| Crystal | Space group | Case | Functional | Result | observed |
|---|---|---|---|---|---|
| InSbF₆ | R-3 | - | HSE06+BSE | binding energy E_b of the lowest-energy direct exciton 1.214 eV; energy of the first bright exciton 3.465 eV; refractive index at 589 nm including excitonic effects 1.845 | - |
| AgScF4 | P4/mmm | - | hybrid DFT (HSE06) | calculated band-gap energy 4.64 eV | - |
| ScLu₂TaO₇ | Cmcm | - | DFT (PBEsol) | hole effective mass (harmonic mean over directions) 1.738 m₀ | - |
| spinel Si₃N₄ | - | +3% (111) biaxial strain, out-of-plane dimension fixed | DFT (r2SCAN) | lowest photon energy hν with α ≥ 10 μm⁻¹ 6.010 eV; reflectance R at λ = 589 nm 15.11 %; RI at 589 nm 2.272; optical constant k at λ = 589 nm 0.000; RI at 193 nm 2.914; optical constant k at λ = 193 nm 0.266 | unstrained Si3N4 (amorphous): refractive index 2 (at 1060 nm, 298 K) |